{"compound": "matlockite-type BaHCl", "method": "derived from G0W0 with the Bethe-Salpeter equation (from r2SCAN)", "computed optical bandgap mismatch relative to a target of 3.9 eV [eV]": 1.34}